At the SevenNet-0 (machine-learned potential) level, the Pd-Mg-Al compound Pd4Mg3Al (P4/mmm) (P4/mmm order with 33% unlike pairs) shows an energy relative to the Im-3m order of -12.77 meV/atom.
According to PET-OMAD-S (machine-learned potential), the Ni-Ag-In compound Ni3AgIn4 (P4/mmm) (P4/mmm order with 33% unlike pairs) has an energy relative to the Im-3m order of -27.38 meV/atom.
At the MACE-MPA-0 (machine-learned potential) level, the Pd-Pt-Cu compound Pd3PtCu4 (P4/mmm) (P4/mmm order with 33% unlike pairs) shows an energy relative to the Im-3m order of 4.505 meV/atom.